Simulation summary

compound; space group; system; theory; remark; result
non-crystalline Ga-Zn oxide of metal composition Ga:Zn = 2:1; -; "Zn atom (neighbours O at 1.89, 1.95, 1.97 and 2.01 Å; nearest metal Zn at 3.01 Å; 4.72 Å from the defect) at an O vacancy holding one H (charge 0; as H on metal; the missing O was bonded to 3 Ga; nearest metals Ga at 1.7 Å, Ga at 1.9 Å, Ga at 2.2 Å, Zn at 3.1 Å and Ga at 3.1 Å)"; HSE06 on r2SCAN geometries; "not checked against measurements; a learned potential made the glass; the isotropic part lacks core polarization; this form is never the stable one in HSE06"; "isotropic value of the ⁶⁷Zn hyperfine A tensor 11.3 MHz; principal ⁶⁷Zn hyperfine coupling constant of smallest magnitude 10.4 MHz; intermediate-magnitude principal value of the ⁶⁷Zn hyperfine tensor 10.5 MHz; ⁶⁷Zn hyperfine coupling A_zz (largest-magnitude principal value) 13.1 MHz"
F⁻-induced Si–Si bond scission in the silicon model cluster SiH2(SiH3)–SiH3 in water; -; 1 further explicit water, etchant at 1 mol/L, associative path; ωB97M-V/SMD//B3LYP-D4; "this method missed its lab check; with so few waters the separated reactants lie too high, so the etchant seems too reactive"; "Gibbs free energy of the fourth transition state (H transfer) relative to the separated reactants at 25 °C 52.1 kJ mol⁻¹; product-complex free energy at 25 °C, referenced to the free reactants -63.2 kJ mol⁻¹"
low-density amorphous InGaZnO4 (5.24 g/cm³); -; "Zn atom (neighbours O at 1.86, 2.06 and 2.08 Å; H at 1.59 Å; nearest metal In at 2.96 Å; 1.59 Å from the defect) at interstitial H (charge -1; as H on metal; nearest metals Zn at 1.6 Å, Zn at 1.7 Å, In at 3.3 Å, Zn at 3.4 Å and Zn at 3.4 Å)"; LAK on r2SCAN geometries; "such values missed their lab check; a learned potential made the glass; usually not the lowest form at this charge; the sign means little, as η is near 1"; "nuclear quadrupole coupling constant C_Q of ⁶⁷Zn 25.8 MHz; asymmetry parameter η of the electric field gradient tensor 0.95"
bond cleavage in Ta(NH3)Cl4* yielding Ta(NH2)Cl4* + H* on ε-TaN(10-11) terminated by N atoms; -; -; harmonic transition-state theory on RPBE//rev-vdW-DF2; a bond is so stretched that an adsorbate may be little more than its pieces; log10 k_b (s⁻¹ per site, unit coverages) at 300 °C -1.7
TaNiTe2; Pmna; r2SCAN structure, axes c < b < a; r2SCAN+SOC + Boltzmann transport with a constant mean free path; "the same calculation in r2SCAN missed its lab check; without dispersion, so weakly bound layers or chains may lie too far apart; so anisotropic that a polycrystal's value can lie far from the mean"; "effective carrier density derived from the magnitude of the averaged Hall coefficient at 295 K 2.31 ×10²² cm⁻³; μ_H/λ at 295 K (mean free path λ in nm) 0.645 cm² V⁻¹ s⁻¹"
beta-Ga2O3; C2/m; Zn on Ga's site next to interstitial H, charge 0, on the Ga site with 4 O at 1.84 to 1.87 Å; r²SCAN; -; "QTAIM charge of a single O atom 1.1 Å away from the defect centre -1.32 e; QTAIM charge of a single O atom 2.0 Å away from the defect centre -1.30 e; 2-atom average of the O net atomic charge (Bader) at 2.4 Å from the defect center -1.29 e; QTAIM charge of a single Ga atom 2.5 Å away from the defect centre 1.91 e; QTAIM charge of a single Ga atom 2.8 Å away from the defect centre 1.99 e; QTAIM charge of a single O atom 2.8 Å away from the defect centre -1.28 e"
monoclinic As2Se3; #14; chlorine in an interstitial position (Cl_i); HSE06; "a lower state may be missing; this method missed its lab check"; "(+/-) level relative to the valence band maximum 0.83 eV; (+/-) level's depth below the conduction band minimum 1.23 eV"
H-capped 4H-SiC(0001); -; reaction NH2(g) + H* → NH3(g) (abstraction by a radical) at a surface Si atom, calculated in a cell of 0.98 square nanometers; r2SCAN+rVV10; -; "saddle-point distance R(N···H) of the bond formed in the reaction 1.68 Å; TS bond length of the scissile Si-H bond 1.55 Å"
a-InGaZnO (In:Ga:Zn = 1:3:2); -; "In atom (bonded to 5 O; 3.97 Å from the defect) at an O vacancy (charge +2; the missing O was bonded to 2 In, 1 Ga and 1 Zn; nearest metals Ga at 2.1 Å, In at 2.3 Å, Zn at 2.5 Å, In at 2.7 Å and Ga at 3.6 Å)"; LAK on r2SCAN geometries; "such values missed their lab check, which had only other elements; a learned potential made the glass; includes a lasting rearrangement of the glass"; ¹¹⁵In quadrupolar coupling constant C_Q -152 MHz
hydroxylated α-Al2O3(0001) surface (15.3 bridging OH nm⁻²); -; "reaction (O)2AlMe* + H2O → (O)2Al(OH)* + CH4 (co-reactant's ligand exchange; following O-H* + AlMe3 → O-AlMe2* + CH4 and then O-H* + O-AlMe2* → (O)2AlMe* + CH4; the grafted Al is bonded to one Al, two O and one OH of the surface), cell cross-section 1.37 nm² parallel to the surface"; transition-state theory on ωB97M-V//r2SCAN+rVV10; "r2SCAN+rVV10 missed its lab check on barriers; a higher saddle may lie on the way"; "base-10 logarithm of the per-site rate (s⁻¹, per free site) of barrier crossing from the gas at 1 Torr and 100 °C -6.9; base-10 logarithm of the per-site rate (s⁻¹, per free site) of barrier crossing from the gas at 1 Torr and 200 °C -5.1; base-10 logarithm of the per-site rate (s⁻¹, per free site) of barrier crossing from the gas at 1 Torr and 300 °C -3.9; base-10 logarithm of the per-site rate (s⁻¹, per free site) of barrier crossing from the gas at 1 Torr and 400 °C -3.0; log k (base 10, s⁻¹) referenced to the adsorbed state, T = 100 °C -4.3; log k (base 10, s⁻¹) referenced to the adsorbed state, T = 200 °C -0.9"
a-InGaZnO (In:Ga:Zn = 2:3:1); -; Ga atom (bonded to 4 O at 1.83 to 1.86 Å) (the higher in coupling of 2 such), quenched structure 1, no defects; r2SCAN with semicore states; "such values missed their lab check; a learned potential made the glass"; ⁷¹Ga quadrupole coupling constant (C_Q) 11.2 MHz
bare Ru(0001); -; reaction phenol → OPh* + H* (by O-H scission), 1.01 nm² cell, gas at 10 Pa; transition-state theory on r2SCAN+rVV10; this method missed its lab check on sticking probabilities; "log10(net TOF / s⁻¹) at 150 °C, without competing reactions 4.4; log10(net TOF / s⁻¹) at 250 °C, without competing reactions 4.4; log10(net TOF / s⁻¹) at 350 °C, without competing reactions 4.3; log10(net TOF / s⁻¹) at 450 °C, without competing reactions 4.3"
a-HfO2 with a surface OH coverage of 6.7 per nm²; -; "reaction O-H* + HfCp(NMe2)3 → O-Hf(C5H5)(NMe2)2* + HNMe2 (HfCp(NMe2)3 = (cyclopentadienyl)tris(dimethylamido)hafnium) at a full inhibitor layer of butanethiol (bound by BuSH + OH* → C4H9S* + H2O; 3.3 per nm²), less one molecule per cell,, cell footprint 1.19 nm²"; rev-vdW-DF2//r2SCAN+rVV10; "not checked against measurements; an unconfirmed saddle; one patch of a glass that a learned potential made"; "energy of the transition state with respect to the separated reactants -0.52 eV; surface reaction barrier starting from the adsorbed state 0.23 eV; ΔE_TS, inhibited minus uninhibited surface, each at its best site 0.88 eV"
H interstitial in amorphous In-Ga-Zn-O (In:Ga:Zn = 1:2:1); -; 171-atom cell, configuration 5; r2SCAN + transition-state theory; "a learned potential made the glass; the activation energy is too high, to judge by measurements"; "base-10 logarithm of the defect diffusivity in cm²/s at 100 °C in the +1 charge state -16.0; base-10 logarithm of the defect diffusivity in cm²/s at 200 °C in the +1 charge state -13.0; base-10 logarithm of the defect diffusivity in cm²/s at 300 °C in the +1 charge state -11.0; base-10 logarithm of the defect diffusivity in cm²/s at 400 °C in the +1 charge state -9.7"
a-InGaZnO (In:Ga:Zn = 4:1:1); -; "O atom (bonded to 3 In; 2.79 Å from the defect) at an O vacancy (charge +2; the missing O was bonded to 3 In and 1 Ga; nearest metals In at 2.2 Å, Ga at 2.2 Å, In at 2.4 Å, In at 2.7 Å and Zn at 3.0 Å)"; r²SCAN; "such values missed their lab check; a learned potential made the glass; includes a lasting rearrangement of the glass"; "NQCC C_Q for ¹⁷O -3.07 MHz; asymmetry parameter η of the electric field gradient tensor 0.74"
gaseous TiClBr3; -; name: tribromochlorotitanium; r2SCAN-D4//ωB97X-D3(BJ); not checked against measurements; "first adiabatic ionization energy 10.25 eV; vertical electron affinity 2.04 eV; adiabatic electron affinity EA_ad 2.55 eV; anion VDE 2.80 eV"
AlN; -; hydrogen in an interstitial position (H_i), N↑ − N↓ equivalent to 0 μB at q = +1 and 1 μB at q = 0, higher-lying local minimum at q = +1; r²SCAN; "one charge is never the lowest (negative U); one vibration describes it poorly; from an extrapolated curve; such values missed their lab check"; Huang–Rhys factor for lattice relaxation after the charge-state change +1 → 0, evaluated in charge state 0 38
an adlayer of CH2CHCH2 on Si-terminated MnP-type RhSi(011) (axes b < a < c); -; 1.58 nm² cell; rev-vdW-DF2; lies above a mixture of thinner and denser layers in rev-vdW-DF2; "work function at a coverage of 6.9 per nm² 4.24 eV; average Bader charge per adsorbate at a coverage of 6.9 nm⁻² -0.50 e"
non-crystalline Si3N4 with 4.3 surface NH2 and 4.3 surface NH per square nanometer; -; reaction N-H* + Si(nBu)(OH)3 → N-Si(nBu)(OH)2* + H2O (Si(nBu)(OH)3 = butyltrihydroxysilane), supercell area 1.16 nm², p_gas = 10 Pa; transition-state theory on optB88-vdW//r2SCAN+rVV10; "r2SCAN+rVV10 missed its lab check on sticking probabilities; its edge-sharing tetrahedra may be unusually reactive; one patch of a glass that a learned potential made; the slab has a lower form; with estimated vibrations"; lg(k/s⁻¹) for the reaction starting from the adsorbed state, 250 °C -2.7
the gas-phase dissociation MgCl(NH2) → Mg(NH2) + Cl; -; -; PBE0-D3(BJ)//ωB97X-D3(BJ); not checked against measurements; bond strength (BDE, 0 K) 4.72 eV
bare Si(001)-2×1; -; band of the P-H stretch of PH2 bonded to Si (2 modes per cell) at the reacting site after the step PH3(g) → PH2* + H* (at the two atoms of one dimer (bare Si and bare C)), cell covering 2.4 square nanometres; r2SCAN+rVV10; "not checked against measurements; this method's intensities are noisy on Si and Ge, and weak ones by twofold or more; the product may have lower forms"; infrared intensity per cell for polarization perpendicular to the surface 2.4 km/mol
one H2O molecule on free-standing monolayer 1H-WS2 with two S vacancies, one in each face and as close as they can be; -; -; r2SCAN+rVV10; "r2SCAN+rVV10 missed its lab check on the few such cases measured; one such state, which may not be the lowest"; energy relative to the free gas (dissociated and chemisorbed) -1.33 eV
hcp Ru(0001) / 2 atomic planes of hcp Ti(0001) / hcp Ru(0001) junction; -; layers given from bottom to top, coincidence supercell of 16:13:16 surface cells, strain ≤ 1.5%, close-packed directions rotated by 14° then 14° from one crystal to the next; r²SCAN; "an idealized interface; a layer is distorted or partly rebuilt"; "Ru–Ti interlayer distance (Ru underneath) 2.15 Å; minimum Ru-Ti distance between the bottom Ru layer and the Ti layer 2.31 Å"
ferroelectric LiTaO3; R3c; Zr on Li's site; HSE06; a further charge may be stable; "most positive thermodynamically stable charge state 3 e; minimum stable charge q_min 0.00 e"
bare TiN(100); -; ordered monolayer of the alkyne C10H18 (R-C≡CH → RCC* + ½ H2, R = octyl), 3.74 molecules per nm², 1 per cell; optB88-vdW on rev-vdW-DF2 geometries; not checked against measurements; SAM formation energy per molecule vs the unfunctionalized surface and gas-phase precursor (negative if exothermic) -1.28 eV
gaseous B(GeH3)Cl2⁺; -; doublet, cation of: dichloro(germyl)borane; ωB97X-D3(BJ); -; "B–Ge distance 2.392 Å; B–Cl distance (center to ligand) 1.671 Å; Cl–B–Cl interatomic angle 140 degrees; Cl-B-Ge bond angle 110 degrees"
amorphous Ga-Zn oxide (Ga:Zn = 1:5); -; "Zn atom (bonded to 4 O; to 3 O without the defect; 3.09 Å from the defect) at interstitial H (charge -1; as a hydroxyl; nearest metals Zn at 2.5 Å, Zn at 2.5 Å, Zn at 2.6 Å, Zn at 2.6 Å and Zn at 3.1 Å)"; HSE06 on r2SCAN geometries; "such values missed their lab check; a learned potential made the glass; metals trap two of the electrons, and in HSE06 such forms are almost never as stable as charge +1; includes a lasting rearrangement of the glass"; nuclear quadrupole coupling constant C_Q of ⁶⁷Zn -19.9 MHz
clean (111) surface of copper; -; "tetrakis(dimethylamido)hafnium adsorbed on a full inhibitor layer of diethyl sulfide (bound by Et2S → C4H9S* + ½ H2; 2.7 per nm²), cell footprint 1.48 nm²"; r2SCAN+rVV10; not checked against measurements; E_ads of the molecule (negative = bound) -0.76 eV
the Σ11 (995)/(-3 -3 13)[1-10] asymmetric tilt grain boundary in fcc Rh; -; -; r²SCAN; "not checked against measurements; a lower structure may exist; may depend on the cell's size"; work of decohesion to relaxed, pristine free surfaces 4.11 J m⁻²
single molybdenum adatom on cobalt (0001) subjected to 3% in-plane biaxial compression; -; -; transition-state theory on r2SCAN+rVV10 with RPBE's prefactor; "not checked against measurements; only a scale, as the barrier is under 3 kT"; Γ_hop per path in the easiest direction at 400 °C 1.7e+11 s⁻¹
GaN(10-10), with one NH2 on each top Ga and one H on each top N; -; reaction NH2* + H2S → SH* + NH3 (surface group's replacement), 0.99 nm² cell; r2SCAN+rVV10; -; "ZPE contribution to the adsorption energy of the precursor state before reaction 0.06 eV; zero-point energy correction to the reaction energy from the separated reactants to the separated products 0.07 eV"
hybrid organosilica glass (SiCOH) with CH2 substituted for one in four bridging oxygens (simulation cell Si32C16O48H32); -; reaction Si-C + H2 → Si-H + H-C of one molecule with one Si-C bond, one site picked for a low-lying TS, d(Si–C) = 1.86 Å, attacked Si bound to 1 O + 3 C, leaving C to 2 H + 2 Si, ∠Si–C–X = 99°, 107°, 132°; r2SCAN+rVV10; "this method missed its lab check on reaction energies; the glass is a bond-switching model"; net reaction energy E_rxn (reference: molecule in vacuum and empty glass matrix, negative values favorable) 0.39 eV